reaction TiCpCl3* + H* → TiCpCl2* + HCl* on Si-terminated C54-TiSi2(111) precovered with 13.9 H per nm², 1.36 nm² cell by r2SCAN+rVV10//rev-vdW-DF2 (remark: the same calculation in rev-vdW-DF2 missed its lab check on clean surfaces' barriers; the surface itself rearranges; may include a further rebuilding of the surface) -> Ea relative to separately adsorbed reactants 1.56 eV
the reaction NH* + O* → OH* + N* on Si-terminated CoSi2(111) precovered with 9.9 N per nm², 1.12 nm² cell by optB88-vdW//rev-vdW-DF2 (remark: the same calculation in rev-vdW-DF2 missed its lab check on clean surfaces' barriers; the surface itself rearranges; the layer rearranges into a higher form than its reference, and a lower one may exist; an adsorbed state may be short-lived; the program warned about an electronic state; may include a further rebuilding of the surface; a lower minimum lies just before the saddle) -> Ea relative to separately adsorbed reactants 0.00 eV
surface step CHCHCHCHCH* + O* → CHCHCCHCH* + OH* on the (100) face of rhodium by optB88-vdW//rev-vdW-DF2 (remark: the same calculation in rev-vdW-DF2 missed its lab check) -> Ea relative to separately adsorbed reactants 1.31 eV
the reaction Ir(C2H4)2(Cp)* + H* → Ir(C2H4)2* + CpH* on Ir(211) precovered with 5.5 H per nm², 1.82 nm² cell by optB88-vdW//rev-vdW-DF2 (remark: the same calculation in rev-vdW-DF2 missed its lab check on clean surfaces' barriers; an adsorbate's ring lies on the surface, and has nearly left its metal; an earlier saddle may be higher) -> Ea relative to separately adsorbed reactants 0.63 eV
the reaction Ni(tmeda)Cl* + Al(C2H5)3Cl* → Ni(tmeda)(C2H5)Cl* + Al(C2H5)2Cl* on Al-terminated Ni2Al3(10-11), tmeda: tetramethylethylenediamine by r2SCAN+rVV10//rev-vdW-DF2 (remark: the same calculation in rev-vdW-DF2 missed its lab check; the path may rise further; only an estimate, as no saddle converged) -> Ea relative to separately adsorbed reactants 1.15 eV
the reaction Al(C2H5)3Cl* + ZrCp2Cl* → Zr(C2H5)Cp2Cl* + Al(C2H5)2Cl* on Al-terminated D023-ZrAl3(110) by rev-vdW-DF2 (remark: this method missed its lab check; the path's real top is probably higher; only an estimate, as no saddle converged) -> Ea relative to separately adsorbed reactants 1.17 eV
reaction Mo(CH2CHCH2)Cp(CO)2* + H* → MoCp(CO)2* + CH3CHCH2* on Mo(321) by rev-vdW-DF2 (remark: this method missed its lab check; an adsorbate's ring lies on the surface, and has nearly left its metal; the saddle is only one stage's, and another may be higher; the barrier may be far too high, as the path may not begin at the reactant's lowest pose; DFT didn't follow the whole path) -> Ea relative to separately adsorbed reactants 1.42 eV
elementary step NH2(ads) + O(ads) → NH(ads) + OH(ads) on θ-CuAl2(101) (Al/Cu termination) by optB88-vdW//rev-vdW-DF2 (remark: the same calculation in rev-vdW-DF2 missed its lab check) -> Ea relative to separately adsorbed reactants 1.36 eV
reaction Ru(dmpd)2* + O* → Ru(CH3C(CH)CHC(CH2)CH3)(dmpd)* + OH* on Ru(10-15) precovered with 5.9 O per nm², 1.69 nm² cell, dmpd: 2,4-dimethylpentadienyl by RPBE//rev-vdW-DF2 (remark: the layer rearranges into a higher form than its reference, and a lower one may exist; the search may have missed a lower arrangement of the layer) -> Ea relative to separately adsorbed reactants 1.61 eV
the reaction TiI4* + H* → TiI3* + HI* on Al-terminated γ-TiAl(110) precovered with 8.8 H per nm², 1.37 nm² cell by optB88-vdW//rev-vdW-DF2 (remark: the same calculation in rev-vdW-DF2 missed its lab check on clean surfaces' barriers; the barrier may be too high, as the path starts above the reactants' lowest state; the layer rearranges into a higher form than its reference, and a lower one may exist; the path's real top is probably higher; only an estimate, as no saddle converged) -> Ea relative to separately adsorbed reactants 2.52 eV
reaction Ni(Me-amd)2* + H* → Ni(Me-amd)* + HMe-amd* on Ni/Si-terminated NiSi(111) precovered with 2.6 H per nm², 1.54 nm² cell, HMe-amd: N,N'-dimethylacetamidine, Me-amd: N,N'-dimethylacetamidinate by optB88-vdW//rev-vdW-DF2 (remark: the same calculation in rev-vdW-DF2 missed its lab check on clean surfaces' barriers; the layer rearranges into a higher form than its reference, and a lower one may exist) -> Ea relative to separately adsorbed reactants 1.25 eV
reaction Ru(Me-amd)2* + H* → Ru(Me-amd)* + HMe-amd* on Al/Ru-terminated RuAl(110), HMe-amd: N,N'-dimethylacetamidine, Me-amd: N,N'-dimethylacetamidinate by RPBE//rev-vdW-DF2 (remark: the saddle is only one stage's, and another may be higher; the barrier may be far too high, as the path may not begin at the reactant's lowest pose; DFT didn't follow the whole path) -> Ea relative to separately adsorbed reactants 2.56 eV
the reaction MoH2Cp2* + H* → MoHCp2* + H2* on Mo/N-terminated β-Mo2N(001) by optB88-vdW//rev-vdW-DF2 (remark: the same calculation in rev-vdW-DF2 missed its lab check; an adsorbate's ring lies on the surface, and has nearly left its metal; only an estimate, as no saddle converged) -> Ea relative to separately adsorbed reactants 2.32 eV
step SiH4* + Cl* -> SiH3* + HCl* on Si-terminated tetragonal MoSi2(112) at 8.1 Cl per nm² precoverage, 1.24 nm² cell by rev-vdW-DF2 (remark: this method missed its lab check on clean surfaces' barriers; the surface itself rearranges; the layer has a lower arrangement that the search missed; the barrier may be too high, as the path starts above the reactants' lowest state; the layer rearranges into a higher form than its reference, and a lower one may exist; may include a further rebuilding of the surface) -> Ea relative to separately adsorbed reactants 1.90 eV
surface step NH3* + O* → NH2* + OH* on the (111) face of platinum by r2SCAN+rVV10//rev-vdW-DF2 (remark: the same calculation in rev-vdW-DF2 missed its lab check; the saddle is mainly another motion than the bond's breaking) -> Ea relative to separately adsorbed reactants 1.90 eV
surface step H2* + Cl* → HCl* + H* over Hf/N-terminated HfN(100) by r2SCAN+rVV10//rev-vdW-DF2 (remark: the same calculation in rev-vdW-DF2 missed its lab check; freeing the products takes more than this barrier; the path's real top is probably higher; probably too high; only an estimate, as no saddle converged; a reactant or product has no intact minimum) -> Ea relative to separately adsorbed reactants 1.98 eV
reaction Ni(Me-amd)* + H* → Ni* + HMe-amd* on Al-terminated NiAl(100), HMe-amd: N,N'-dimethylacetamidine, Me-amd: N,N'-dimethylacetamidinate by RPBE//rev-vdW-DF2 -> Ea relative to separately adsorbed reactants 1.50 eV
H2O(a) + I(a) → HI(a) + OH(a) step on the Si termination of HfSi(210) (axis lengths b < c < a) by RPBE//rev-vdW-DF2 (remark: a lower minimum lies just before the saddle) -> Ea relative to separately adsorbed reactants 1.08 eV
the reaction Co(tmeda)Cl* + AlH3Cl* → CoH(tmeda)Cl* + AlH2Cl* on Al/Co-terminated CoAl(110), tmeda: tetramethylethylenediamine by rev-vdW-DF2 (remark: this method missed its lab check; a lower minimum lies just before the saddle; only an estimate, as no saddle converged; the top lies below the separated reactants or products) -> Ea relative to separately adsorbed reactants -0.01 eV
reaction CuCl* + Al* → AlCl* + Cu* on Al/Cu-terminated η2-CuAl(001) (axes b < c < a) by rev-vdW-DF2 (remark: this method missed its lab check; the saddle is only one stage's, and another may be higher; DFT didn't follow the whole path) -> Ea relative to separately adsorbed reactants 0.68 eV
reaction ScCp2Cl* + H* → ScCp2* + HCl* on Al/Sc-terminated Al3Sc(111) precovered with 10.3 H per nm², 2.03 nm² cell by optB88-vdW//rev-vdW-DF2 (remark: the same calculation in rev-vdW-DF2 missed its lab check on clean surfaces' barriers; the saddle has no imaginary mode on a rigid slab) -> Ea relative to separately adsorbed reactants 1.81 eV
cyclo[CH(O)CHCHCHCHCH]_ad + O_ad → cyclo[CCHCH(O)CHCHCH]_ad + OH_ad on the (110) surface of W by RPBE//rev-vdW-DF2 -> Ea relative to separately adsorbed reactants 1.62 eV
the reaction IrCl3* + Si* → IrCl2* + SiCl* on Si-terminated IrSi(011) (axes b < a < c) precovered with 7.6 Si per nm², 1.57 nm² cell by rev-vdW-DF2 (remark: this method missed its lab check on clean surfaces' barriers; an adsorbed state may be short-lived; it may split as it lands; the surface itself rearranges) -> Ea relative to separately adsorbed reactants 0.92 eV
formation of 2 OH* from H2O* and O* on the Si/Ti-terminated (0001) facet of Ti5Si3 by rev-vdW-DF2 (remark: this method missed its lab check; the program warned about an electronic state; an adsorbed atom has sunk below the surface; the barrier may be too low, as DFT didn't follow the whole path) -> Ea relative to separately adsorbed reactants 0.90 eV
the reaction Co(Me-amd)2* + O* → Co(Me-amd)* + CH3NC(CH3)(O)NCH3* on Co(0001), Me-amd: N,N'-dimethylacetamidinate by optB88-vdW//rev-vdW-DF2 (remark: the same calculation in rev-vdW-DF2 missed its lab check; the saddle has no imaginary mode on a rigid slab; the barrier may be too low, as DFT didn't follow the whole path; DFT didn't follow the whole path) -> Ea relative to separately adsorbed reactants 2.21 eV